Computed values

Formula, Space group, Functional, Electron band mass [m_0]
AlBiSe2Te, R3m, LDA, 0.21
ZnSn2S2Se, P3m1, PBE, 0.80